Computed values

With GGA-PBEsol, we obtain for GeSi2C2Sn (space group #44) (uniaxial strain ∥ [010]: -0.5%) a calculated band-gap energy of 0.00 eV.